Formula, Symmetry, System, Functional, Result, experiment
ThGeO4, I41/a, "(001) surface, 5.7 Å film", HSE06, ionization potential 7.70 eV, -
Se, P3₁21, -1% biaxial strain in the (0001) plane, PBEsol, unit-cell edge length a 4.017 Å; lattice constant c 5.142 Å, "unstrained Se (trigonal (A8), P3121): a = 4.364, c = 4.959 Å"